An In atom (neighbours O at 2.12, 2.14, 2.16, 2.16 and 2.43 Å; nearest metal Ga at 3.06 Å; 2.77 Å from the defect) at an O vacancy holding one H (charge 0; as H on metal; the missing O was bonded to 1 In, 1 Ga and 1 Zn; nearest metals Ga at 1.9 Å, In at 2.0 Å, Zn at 2.3 Å, In at 2.8 Å and Ga at 3.0 Å) in amorphous In-Ga-Zn oxide (In:Ga:Zn = 3:2:1) was studied in HSE06 on r²SCAN geometries (remark: a learned potential made the glass; it may ionize in a larger cell; this form is never the stable one in HSE06), where its site-projected s spin magnetisation (PAW sphere) equals 0.030 electrons, its n<sub>p</sub>↑ − n<sub>p</sub>↓ within the atomic PAW sphere equals 0.019 electrons and its d spin density integrated over the atom's PAW sphere equals 0.008 electrons. the gas-phase dissociative electron attachment e⁻ + SnMe3(NCO) → SnMe3⁻ + NCO was studied in ωB97M-V//ωB97X-D3(BJ) (remark: not checked against measurements), where its thermodynamic threshold (T = 0 K) equals 2.62 eV.